Computed values

r2SCAN meta-GGA predicts that heavily vanadium-doped 3C-SiC (F-43m, doping concentration 1.5×10²¹ cm⁻³, 3.12% Si-site substitution) (neutral dopants in a periodic supercell, lattice constants fixed at the undoped r2SCAN values, -42m site symmetry, without SOC) (remark: not checked against measurements; another form is close in energy, and other methods may prefer it) has a mean position of the second-lowest majority-spin-channel V-d state in the conduction band with respect to the valence-band top of 3.08 eV, a bottom of the second-lowest V d level in the conduction band in the majority-spin channel, referenced to the valence band maximum of 2.33 eV, a top of the second-lowest majority-spin V d level in the conduction band above the valence band edge of 4.05 eV, an occupation of the second-lowest majority-spin V d level in the CB of 0.0 % and a V weight of the second-lowest majority-spin V d level in the CB of 46 %.